HSE06 ΔSCF on r2SCAN+rVV10 geometries run on F-terminated m-HfO2(-111) (18.3 F nm⁻²), Cl atom (in a molecule with no bond to the surface; bonded to 2 F) of intact adsorbed ClF3, at a coverage of 0.76/nm² (remark: not checked against measurements; the surface is metastable, as it has a lower form; partly dissociated, with a bond stretched by over 18%; a bond of the surface opens; less sure, as electrons probably drifted into a level that the hole pulls down; a charge-transfer final state, so the main line may lie higher; functionals disagree widely) finished: E_B(Cl 2p3/2) − E_B(Cl 2p3/2 of Cl bonded to 3 F in gas-phase ClF3) = -0.02 eV
r2SCAN ΔSCF on r2SCAN+rVV10 geometries run on OH–Si(111) with 100% coverage of the atop sites, O atom (in Cl2MoO2; bonded to Mo; accepting an H bond from O) of reacted MoO2Cl2 (split into Cl2MoO (on O) and O (on Si)), at a coverage of 0.87/nm² (remark: not checked against measurements; an idealized termination; other products may be lower; less sure, as electrons probably drifted into a level that the hole pulls down) finished: O 1s XPS chemical shift referenced to the O atom bonded to Mo in the free MoO2Cl2 molecule = -3.17 eV, screening contribution to the O 1s binding energy shift with respect to O bound to Mo in gaseous MoO2Cl2 = -1.65 eV
transition-state theory on RPBE//r2SCAN+rVV10 run on adsorbate-free Cu(111), reaction NMe2* → MeN=CH2* + H* (ligand's decomposition on a metal; following HNMe2 → NMe2* + H), cell cross-section 0.88 nm² parallel to the surface finished: log10 of the rate coefficient for crossing the barrier, in s⁻¹, at 100 °C = 2.0, log10 of the rate coefficient for crossing the barrier, in s⁻¹, at 200 °C = 4.4, log10 of the rate coefficient for crossing the barrier, in s⁻¹, at 300 °C = 6.0, log10 of the rate coefficient for crossing the barrier, in s⁻¹, at 400 °C = 7.1
DD-RSH-CAM run on ferroelectric strontium bismuth tantalum oxide, interstitial H atom (H_{i}) (remark: a lower state may be missing; a charge may not be stable; this method missed its lab check) finished: (+/-) charge transition level below the CBM = 0.10 eV
rev-vdW-DF2 run on clean RuAl(110) surface, ordered monolayer of the sulfonic acid C10H5F17O3S (R-SO3H → RSO3* + ½ H2, R = 1H,1H,2H,2H-perfluorodecyl), 3.19 molecules per square nanometre, with 2 in the computational cell (remark: not checked against measurements; r2SCAN+rVV10's magnetism here may be an artefact) finished: grafting energy per molecule from the vapour onto the ungrafted surface (favourable when negative) = -2.37 eV, area-normalized reaction energy with respect to the uncoated substrate and the vapor (negative values favorable) = -7.6 eV/nm², substrate work function before coating = 4.97 eV
HSE06 hybrid DFT run on stibnite diantimony trisulfide, interstitial W atom (W_{i}) (remark: this charge state isn't settled) finished: d_min(W–S), q = +6 = 2.16 Å, d_min(W–S), q = +5 = 2.17 Å, d_min(W–S), q = +3 = 2.43 Å, d_min(W–S), q = 0 = 2.13 Å, d_min(W–S), q = -2 = 2.31 Å, d_min(W–S), q = -4 = 2.31 Å
HSE06 on r2SCAN geometries run on boron monoarsenide (F-43m), [210] tensile deformation with full transverse and shear relaxation (remark: the same calculation in r2SCAN missed its lab check) finished: ideal tensile strength (ITS) estimate at the critical strain from r2SCAN = 39.7 GPa
HSE06 ΔSCF on r2SCAN+rVV10 geometries run on hydroxylated α-Al2O3(0001), with 15.3 bridging OH per nm², surface O atom (bonded to 2 Al, and to Ti of the adsorbate; level with the adsorbate-free surface's top heavy atom; one of 3 alike) beside the adsorbed product of the step O-H* + (O)2TiCl2* → (O)3TiCl* + HCl (earlier: TiCl4 binds at O-H and loses Cl as HCl, then the grafted group loses Cl as HCl to another O-H), coverage 0.73 per nm² (remark: its lab check passed, but had no case like this; the product may have lower forms) finished: BE(O 1s) relative to E_vac of the surface prior to adsorption (single-line experimental calibration) = 534.43 eV, oxygen 1s core-electron binding energy shift (ΔCEBE) from the same level in the substrate = 0.28 eV
G0W0@ωB97X-D3(BJ)//ωB97X-D3(BJ) run on gaseous Ir(OH), name: hydroxoiridium (remark: not checked against measurements) finished: BE of occupied level 7 (levels counted from the highest, degeneracies grouped) = 10.6 eV, BE of occupied level 8 (levels counted from the highest, degeneracies grouped) = 11.9 eV, BE of occupied level 9 (levels counted from the highest, degeneracies grouped) = 13.2 eV, BE of occupied level 10 (levels counted from the highest, degeneracies grouped) = 13.5 eV, BE of occupied level 11 (levels counted from the highest, degeneracies grouped) = 16.8 eV, BE of occupied level 12 (levels counted from the highest, degeneracies grouped) = 30.5 eV
HISS run on wurtzite aluminium nitride (P6_3mc), Re on the Al site (Re_{Al}), total spin moment of 4 μB in the 0 charge state and 5 μB in the -1 charge state, with a metastable structure in the 0 charge state (remark: this method missed its lab check) finished: (0/-) charge transition level above the VBM = 4.42 eV, (0/-) charge transition level below the CBM = 2.20 eV
rev-vdW-DF2 run on Ti(CH3)Cl3 adsorbed on silicon-terminated C54-TiSi2(111) after deposition of 8.8 at./nm² of silicon, 1.36 nm² of surface per periodic cell (remark: this method missed its lab check on clean surfaces) finished: adsorption energy E_ads (negative = bound) = -0.48 eV
r2SCAN-D4/SMD//B3LYP-D4 with 12 explicit outer waters run on the aqueous equilibrium [HfF3(OH)(H2O)2] + HF + H2O ⇌ [HfF4(H2O)4] (remark: not checked against measurements, and ωB97M-V/SMD's mean absolute error on binding constants is 2.5 log units) finished: logarithm of the equilibrium constant (log_10 K) at 25 °C = 3.7
ωB97M-V/C-PCM//B3LYP-D4 run on the aqueous cleavage of the Ge-H bond of GeH(SiH3)2-H (a cluster model of SiGe) by HF with H3O⁺, 3 further explicit waters, etchant at 1 mol/L, its parts already together, direct path with no adduct (remark: this method missed its lab check; the change with temperature is unreliable; ωB97M-V's barriers for Ge and SiGe are far above those from measured etch rates) finished: log10 of the per-bond transition state theory rate in s⁻¹ at 80 °C with 1 M preformed etchant complex = -9.8
HSE06 + one-dimensional multiphonon theory run on rutile titanium(IV) oxide, missing Ti atom (V_{Ti}), overall spin moment 1 μB when the defect charge is -3, 0 μB when it is -4 (remark: one charge is never the lowest (negative U); an unsure charge correction; depends on the cell's size; such values missed their lab check badly, and real capture can be far faster) finished: electron trapping cross-section at 300 K, direct multiphonon mechanism, trap charge -3 before capture = 4.9e-21 cm², electron trapping cross-section at 150 K, direct multiphonon mechanism, trap charge -3 before capture = 5.4e-22 cm², electron trapping cross-section at 450 K, direct multiphonon mechanism, trap charge -3 before capture = 3.2e-20 cm², electron capture coefficient C_n at 300 K by direct multiphonon capture, initial charge state -3 = 6.1e-14 cm³/s, E_a of the electron capture cross section around 300 K, defect initially in charge state -3 = 0.11 eV
PW6B95-D3(BJ)//ωB97X-D3(BJ) run on gas-phase reaction NbF5 + PH3 → Nb(PH2)F4 + HF (remark: the same calculation in ωB97M-V missed its lab check on transition metals' reaction enthalpies) finished: enthalpy change from reactants to products at 298 K = 112.7 kJ/mol
r2SCAN+rVV10 with HSE06 band edges run on galena (PbS) (Fm-3m), K on Pb's site, in the growth that favours it most, with chemical potentials relative to the elements of -1.98 eV for K and -1.04 eV for Pb (remark: not checked against measurements) finished: formation energy at the VBM for charge state -1 = -0.08 eV, ΔH_f (E_F = E_VBM + E_g/2) = -0.48 eV
HSE06-D3(BJ)//r2SCAN+rVV10 run on β-Si3N4(0001) with F and NH coverages of 6.0 and 6.0 nm⁻², etch step (*N)2(*NH)SiF + HCl(g) → (*N)(*NH)SiClF + *NH (HCl breaking the Si-N back bond (to *N)), computational cell spanning 1.50 nm² in the surface plane (remark: not checked against measurements) finished: ΔE_ads prior to reaction (< 0 when bound) = -0.28 eV, product energy minus the sum of the isolated reactant energies = 1.39 eV, net energy change from non-interacting reactants to product at the preferred site among those tested = 0.57 eV
r2SCAN meta-GGA run on 4H-carborundum, Ge on the Si site neighboring a missing Si atom (Ge_{Si}–V_{Si}), Si(h)–Si(h) pair, M = 3 μB (q = -1), M = 2 μB (q = -2), metastable at q = -2 (remark: the spin is unsure; the pair isn't bound at some charges; such energies were too low in their lab check) finished: vertical photoluminescence energy for electron capture at charge -1 = 0.25 eV, E_abs for electron photoemission to the conduction band from q = -2 (vertical) = 0.86 eV, vertical emission energy for radiative hole capture at charge state -2 = 1.75 eV, vertical valence-band-to-defect transition energy, initial charge -1 = 2.36 eV
r2SCAN meta-GGA run on an O vacancy with added H and OH near the interface of SiO2 on Si(001) (model 2), 0.8 Å into the Si from interface 1 (remark: one site in one model; this method missed its lab check) finished: equilibrium O-H bond length, charge state 0 = 0.970 Å, harmonic O-H stretch wavenumber, charge state 0 = 3586 1/cm, O-H stretch wavenumber with anharmonic correction, charge 0 = 3343 1/cm, harmonic vibrational frequency of the O-D stretch, charge 0 = 2610 1/cm, anharmonic O-D stretch wavenumber at charge state 0 = 2482 1/cm
rev-vdW-DF2 run on *N2H4 → *NH2NH + *H on Mo(321) predosed with bromine to 6.3 atoms nm⁻², 1.11 nm² of surface per periodic cell (remark: this method missed its lab check on clean surfaces' barriers; the barrier may be too high, as the path starts above the reactants' lowest state) finished: forward barrier E_a,fwd, referenced to the adsorbed reactant = 0.69 eV, reverse activation barrier from the separately adsorbed products = 1.55 eV, coverage-induced shift of the transition-state energy from its clean-surface value, both relative to the gas phase = 0.44 eV
PBEsol on r2SCAN+rVV10 geometries run on perovskite polymorph of KNbO3, (111) thin film under +2% biaxial strain, SG Cm, pseudocubic a ≤ b ≤ c (remark: not checked against measurements) finished: mean Born dynamical charge of oxygen in the a direction = -2.90 e, ⟨Z*_bb⟩ of O = -2.88 e, site-averaged BEC of O along c = -2.88 e
PBEsol on HSE06 geometries run on hafnium zirconate (Pc), F on the O site neighboring F on the O site (F_{O}–F_{O}), polar orthorhombic phase, Hf and Zr in alternating (001) planes, charge state +1, S = 1/2, at the O site with 1 Hf and 2 Zr neighbours (mean 2.11 Å) and the O site with 2 Hf and 1 Zr neighbours (mean 2.11 Å), approximate C1 symmetry (remark: this charge is never the stable one) finished: spin population summed over all F atoms = 0.03 electrons, spin population summed over all Hf atoms = 0.13 electrons, spin population summed over all O atoms = 0.28 electrons, spin population summed over all Zr atoms = 0.56 electrons
transition-state theory on rev-vdW-DF2//r2SCAN+rVV10 run on α-cristobalite SiO2(101) with 4.9 single silanols per nm², reaction O-SiH2(NEt2)* + N2H4 → O-SiH2(NHNH2)* + HNEt2 (co-reactant's ligand exchange; following O-H* + SiH2(NEt2)2 → O-SiH2(NEt2)* + HNEt2; the grafted Si is bonded to one O of the surface), 1.63 nm² cell (remark: r2SCAN+rVV10 missed its lab check on barriers; a higher saddle may lie on the way; the products lie above the transition state) finished: log10 of the barrier-crossing rate in s⁻¹ per vacant site from the gas phase at 100 °C and 1 Torr = 0.6, log10 of the barrier-crossing rate in s⁻¹ per vacant site from the gas phase at 200 °C and 1 Torr = 0.4, log10 of the barrier-crossing rate in s⁻¹ per vacant site from the gas phase at 300 °C and 1 Torr = 0.3, log10 of the barrier-crossing rate in s⁻¹ per vacant site from the gas phase at 400 °C and 1 Torr = 0.3, base-10 log of the elementary-step rate constant, in s⁻¹, from the adsorbed initial state at 100 °C = 1.9, base-10 log of the elementary-step rate constant, in s⁻¹, from the adsorbed initial state at 200 °C = 3.9
GGA-PBEsol run on fluorinated wurtzite ZnO(0001), with 5.6 bridging F per nm², band of the symmetric Zn-F stretch of F bonded to three Zn (6 modes per cell), cell covering 1.1 square nanometres (remark: the slab has an unscreened polarization field) finished: mean length of the bonds involved in the stretch = 2.109 Å
HSE06 hybrid DFT run on zinc-blende GaP (F-43m), Hf on Ga's site, charge -1, spin 1, about C3v symmetry, nucleus: P with 3 Ga at 2.34 Å and 1 Hf at 2.49 Å, 2.49 Å from the atom with the most spin (remark: the isotropic part lacks core polarization) finished: ³¹P isotropic hyperfine interaction a_iso = -40.6 MHz, b(³¹P) (A∥ = a + 2b) = -0.56 MHz
LAK on r2SCAN geometries run on amorphous gallium-zinc oxide (1:1 Ga:Zn), Ga atom (bonded to 4 O; 3.12 Å from the defect) at an O vacancy holding one H (charge -1; as H on metal; the missing O was bonded to 2 Ga and 1 Zn; nearest metals Ga at 1.4 Å, Ga at 2.0 Å, Zn at 2.0 Å, Ga at 3.3 Å and Ga at 3.5 Å) (remark: such values missed their lab check; a learned potential made the glass; metals trap two of the electrons; includes a lasting rearrangement of the glass) finished: C_Q (e²qQ/h) of ⁷¹Ga = 16.4 MHz
HSE06 on r2SCAN+rVV10 geometries run on wurtzite GaN with Cr on 16.7% of the cation sites, stress-free, one quasi-random Ga40Cr8N48 cell (remark: this method missed its lab check) finished: calculated energy band gap (counting any defect levels) = 1.4 eV
r2SCAN with a full core hole run on amorphous gallium-zinc oxide (2:1 Ga:Zn), O atom (neighbours Ga at 1.84 Å (which has 4 O), Ga at 1.87 Å (5 O), Zn at 2.08 Å (4 O), Zn at 2.17 Å (5 O); 2.47 Å from the defect) at an O vacancy (charge +2; the missing O was bonded to 3 Ga; nearest metals Ga at 2.4 Å, Ga at 2.5 Å, Ga at 2.6 Å, Ga at 2.8 Å and Zn at 3.0 Å), 1 eV broadening, energies calibrated against the measured ZnO peak (remark: not checked against measurements; a learned potential made the glass; includes a lasting rearrangement of the glass) finished: O K-edge σ_abs at peak 1 of 2 = 1.27 Mb, absolute height of the 2nd of 2 peaks in the oxygen K-edge absorption spectrum = 0.97 Mb
HSE06 hybrid DFT run on indium gallium zinc oxide (P2/m), Mn on the Ga site (Mn_{Ga}), Ga and Zn ordered in rows, charge -1, spin 5/2, about Cs symmetry, nucleus: O with 2 Zn at 1.93 Å, 1 Ga at 2.01 Å and 1 Mn at 2.06 Å, 2.06 Å from the atom with the most spin finished: ¹⁷O A_iso = -7.55 MHz, A_dip(¹⁷O) (A∥ = A_iso + 2A_dip) = -0.94 MHz, electric quadrupole interaction constant eQV_zz/h of O-17 = 1.24 MHz, η = 0.35, atomic spin population (Voronoi partitioning) = 0.068 electrons, s contribution to the site's PAW-sphere spin magnetisation = 0.004 electrons
ωB97X-D3(BJ) run on reactant complex of the gas-phase insertion TaH3Cp2 + SiCl2 → TaH2(SiHCl2)Cp2, in the singlet electronic state finished: scissile Ta–H bond distance = 1.83 Å, Mayer bond order of the Ta–H bond broken in the reaction = 0.51, Ta-Si bond distance (bond that forms during the reaction) = 3.44 Å, tantalum-silicon bond order from Mayer analysis for the bond that the reaction forms = 0.23, Si-H bond distance (bond that forms during the reaction) = 1.68 Å, silicon-hydrogen bond order from Mayer analysis for the bond that the reaction forms = 0.42
rev-vdW-DF2//r2SCAN+rVV10 run on bare bixbyite Sc2O3(111), ligand transfer O* + SF4 → O-SF3* + F*, which hands F to a top Sc atom (originally bonded to 5 O), 1.67 nm² cell (remark: not checked against measurements; the ligand ends on another atom) finished: reaction energy with the separated reactants as the zero of energy = -1.65 eV, energy change of reaction from isolated reactants to product, best site found = -2.40 eV
binary-encounter-Bethe (BEB) theory on G0W0 levels//ωB97X-D3(BJ) run on gaseous ZnMe(GeH3), name: (germyl)(methyl)zinc (remark: this method missed its lab check) finished: σ_max (total electron-impact ionization) = 11.4 Å²